We ran LDA on CoCuAl (F-43m) and found that its net magnetization is 0.00 μ_B/atom.

When CuInO (Cmme) is calculated with revPBE, the mean atomic volume is 19.2 Å³/atom.